Calculated properties

At the r²SCAN with HSE06 band edges level, an As substitutional on Si (As_{Si}) in La2Si2O7 [P1, triclinic] (Wyckoff position 1a (0.46, 0.87, 0.05)) shows an E_ZPL (hole capture, initial charge -3) of 5.64 eV, a Franck–Condon shift for hole capture at charge -3 of 1.40 eV, an average phonon energy for hole capture in charge state -3 of 42 meV, a HR factor S, lower limit (h⁺ capture, charge state -3) of 33.3, a classical NMP hole-capture barrier (initial charge state -3) of 3.19 eV and a vertical emission energy for radiative hole capture by the -3 state of 4.23 eV.